Relaxed structures from a DFT study of a 5-layer stack of InSe in AbbA BccB AbbA BccB CaaC stacking; sites lettered from the bottom, anions in capitals

They can include metastable forms, forms that only their symmetry keeps from distorting, and reference structures, such as a clean host or a free molecule. Many lattices were held, and may come from another functional.

A free-standing sheet (10 In and 10 Se atoms), relaxed in r2SCAN+rVV10:
20
Lattice="3.4685 -2.0026 0 3.4685 2.0026 0 0 0 54" pbc="T T F"
Se 0 0 7.401
In 2.312 0 8.681
In 2.312 0 11.469
Se 0 0 12.748
Se 2.312 0 15.868
In 4.625 0 17.146
In 4.625 0 19.934
Se 2.312 0 21.213
Se 0 0 24.327
In 2.312 0 25.606
In 2.312 0 28.394
Se 0 0 29.673
Se 2.312 0 32.788
In 4.625 0 34.066
In 4.625 0 36.854
Se 2.312 0 38.133
Se 4.625 0 41.252
In 0 0 42.53
In 0 0 45.318
Se 4.625 0 46.598

A free-standing sheet (10 In and 10 Se atoms), relaxed in rev-vdW-DF2:
20
Lattice="3.4942 -2.0174 0 3.4942 2.0174 0 0 0 54" pbc="T T F"
Se 0 0 7.472
In 2.329 0 8.77
In 2.329 0 11.575
Se 0 0 12.877
Se 2.329 0 15.886
In 4.659 0 17.185
In 4.659 0 19.99
Se 2.329 0 21.29
Se 0 0 24.296
In 2.329 0 25.597
In 2.329 0 28.402
Se 0 0 29.704
Se 2.329 0 32.709
In 4.659 0 34.009
In 4.659 0 36.814
Se 2.329 0 38.115
Se 4.659 0 41.126
In 0 0 42.426
In 0 0 45.23
Se 4.659 0 46.529

A free-standing sheet (10 In and 10 Se atoms), relaxed in optB86b-vdW:
20
Lattice="3.4831 -2.011 0 3.4831 2.011 0 0 0 54" pbc="T T F"
Se 0 0 7.459
In 2.322 0 8.763
In 2.322 0 11.561
Se 0 0 12.868
Se 2.322 0 15.877
In 4.644 0 17.182
In 4.644 0 19.98
Se 2.322 0 21.285
Se 0 0 24.294
In 2.322 0 25.6
In 2.322 0 28.399
Se 0 0 29.705
Se 2.322 0 32.714
In 4.644 0 34.019
In 4.644 0 36.817
Se 2.322 0 38.124
Se 4.644 0 41.134
In 0 0 42.439
In 0 0 45.237
Se 4.644 0 46.542

A free-standing sheet (10 In and 10 Se atoms), relaxed in LDA:
20
Lattice="3.422 -1.9757 0 3.422 1.9757 0 0 0 54" pbc="T T F"
Se 0 0 7.974
In 2.281 0 9.256
In 2.281 0 11.998
Se 0 0 13.285
Se 2.281 0 16.155
In 4.563 0 17.44
In 4.563 0 20.184
Se 2.281 0 21.469
Se 0 0 24.342
In 2.281 0 25.628
In 2.281 0 28.372
Se 0 0 29.659
Se 2.281 0 32.531
In 4.563 0 33.816
In 4.563 0 36.56
Se 2.281 0 37.846
Se 4.563 0 40.716
In 0 0 42.001
In 0 0 44.744
Se 4.563 0 46.025
